crystal & case & theory & remark & net spin on all the O atoms [electrons] & net spin on all the Si atoms [electrons] \\
\hline
alpha-quartz silicon(IV) oxide & vacancy on the O sublattice, +1 charge state, S = 1/2, symmetry close to C1 & DD-PBE0 on HSE06 geometries & this charge is never the stable one & 0.25 & 0.75 \\